First-principles data

According to DFT (r2SCAN), a neutral S vacancy (V_S) (next to 2 In, 1 Mg and 1 Sn) in MgSnIn₄S₈ (R3m) (28-site supercell) has a mean outward shift of the defect site's first shell of neighbours of 0.421 Å and a largest shift of a host atom of 1.607 Å.